Within MGGAC, a neutral Ga vacancy in InGa6AlN8 (F-43m) (32-atom cell) is found to have a net μ_spin per cell of 2.996 Bohr magnetons and a maximum local spin moment of 0.514 Bohr magnetons.
Within GGA-PBEsol, substitutional Cr on the Ta site in TaMoSi2C4 (P3m1, #156) (on 1 of 4 sublattice sites) is found to have an a-axis length of 3.117 Å, a lattice parameter c of 10.91 Å, an average nearest-neighbor distance at the 4-coordinate dopant site of 1.904 Å and an atomic volume change ΔΩ/Ω_0 of -1.994 %.
Within GGA-PBEsol, ScHfRhCo (F-43m, #216) is found to have a Θ_D (elastic) of 283.3 K.
Substitutional Ta on the Sr site in Sr2Pd3 (C2/c, #15) (on 1 of 12 sublattice sites) was studied in optPBE-vdW (remark: doubtful: it includes the strain energy of another functional's geometry), where its ΔE_sub equals 3.12 eV.
A neutral vacancy on the Nb sublattice (site 1 of 2) in Nb3CN2 (R32, #155) (48-atom supercell, referenced to the pure elements) was studied in MACE-MPA-0 (machine-learned potential), where its E_f equals 2.07 eV.
Within r²SCAN+rVV10, the (10-10) surface of PbSe (P63/mmc) (14.6 Å film) is found to have an ionization potential of 4.71 eV.
Co8Al (I4/mmm) was studied in PBEsol+DMFT, where its max. long-lived d moment (PM state) equals 0.778 Bohr magnetons, its maximum instantaneous local moment of a d shell equals 1.599 Bohr magnetons and its quasiparticle mass renormalisation equals 2.241.
Within r²SCAN, a 2D sheet of CoTeBr (C2/m, #12) (1 layer thick) is found to have a computed VBM–CBM gap of 1.25 eV.
Within HSE, the (110) surface of AgZnGa (I4mm) (12.2 Å film) is found to have a computed VBM–CBM gap of 0.00 eV.
The (100) surface plane of Li2BaSiTe4 (I-42m, #121) (slab thickness = 3.7 Å) was studied in GGA-PBEsol, where its CBM depth below vacuum equals 3.65 eV.
Within WC, the (100) surface plane of Cu2ZnO3 (Pmmn, #59) (slab thickness = 3.9 Å) is found to have a CBM depth below vacuum of 5.47 eV.
A (001) slab of LaPdGe2 (~9 Å thick, outermost La replaced by Y) was studied in GGA-PBEsol, where its computed VBM–CBM gap equals 0.00 eV.
The (110) surface plane of Pt4AuCu (P4/mmm, #123) (slab thickness = 3.9 Å) was studied in vdW-DF3-opt2, where its computed VBM–CBM gap equals 0.00 eV.
Within OFR2, the (10-10) surface plane of NbTi2C3 (P-3m1, #164) (slab thickness = 10.7 Å) is found to have a density of electronic states g(E) within roughly 0.2 eV on either side of the Fermi level of 0.282 states/eV per atom.
The (110) surface plane of ordered FeGa0.2Al0.8 (P4/mmm, #123) (slab thickness = 6.0 Å) was studied in HSE, where its density of electronic states g(E) within roughly 0.2 eV on either side of the Fermi level equals 0.207 states/eV per atom, its spin polarization near the Fermi level equals 18.66 % and its maximum local spin moment equals 2.890 Bohr magnetons.
A (100) slab of MgScZr (~8 Å thick, outermost Mg replaced by Al) was studied in LDA, where its WF equals 3.07 eV.